Computed values

Q: What does rev-vdW-DF2 on r2SCAN+rVV10 geometries give for the reaction Si-H + HBr → Si-Br + H2 of one molecule with one Si-H bond in hydrogenated amorphous silicon, with 10% H (modelled as H12Si108) (mean over 2 typical bonds) (remark: barely checked against measurements; a learned potential made the glass; some cells of the glass have a lower form; probably about 0.2 eV too low, to judge by coupled cluster on molecules; the molecule may have easier ways to react)?
A: The saddle-point energy (isolated molecule + pristine glass taken as zero) is 1.03 eV.

Task: estimate the r2SCAN+rVV10 result for the reaction Si-C + H2S → Si-SH + H-C of one molecule with one Si-C bond in H-free a-SiO_xC_y with 9 at.% C (cell composition Si42C10O64) (at one 1.94 Å bond picked for a low transition state, with the attacked Si bonded to 3 O and 1 C, and the leaving C to 4 Si at angles of 106°, 110° and 114° to the bond) (remark: barely checked against measurements; the glass is a bond-switching model; probably about 0.2 eV too low, to judge by coupled cluster on molecules).
Answer: saddle-point energy (isolated molecule + pristine glass taken as zero) 1.70 eV and E_act with respect to the molecule's most favorable state next to the bond 2.21 eV

Task: estimate the PBE0-D3(BJ) on r2SCAN+rVV10 geometries result for the reaction Ge-Se + HF → Ge-F + H-Se of one molecule with one Ge-Se bond in GeSe in non-crystalline form (at one 2.4 Å bond picked as typical, with the attacked Ge bonded to 2 Se and 2 Ge, and the leaving Se to 2 Ge at an angle of 96° to the bond) (remark: barely checked against measurements; a learned potential made the glass; probably about 0.2 eV too low, to judge by coupled cluster on molecules; the attacked bond doesn't fully break).
Answer: saddle-point energy (isolated molecule + pristine glass taken as zero) 1.31 eV and E_act with respect to the molecule's most favorable state next to the bond 1.61 eV

Task: estimate the r2SCAN on r2SCAN+rVV10 geometries result for the reaction Si-CH3 + HBr → Si-Br + CH4 of one molecule with one Si-CH3 bond in organosilica glass (SiCOH) with Si:CH3 = 3:1 (model composition Si30C10O55H30) (at one 1.83 Å bond picked as typical, with the attacked Si bonded to 3 O and 1 C, and the leaving C to 3 H and 1 Si at angles of 110°, 110° and 112° to the bond) (remark: barely checked against measurements; the glass is a bond-switching model; probably about 0.2 eV too low, to judge by coupled cluster on molecules).
Answer: saddle-point energy (isolated molecule + pristine glass taken as zero) 1.94 eV and E_act with respect to the molecule's most favorable state next to the bond 1.59 eV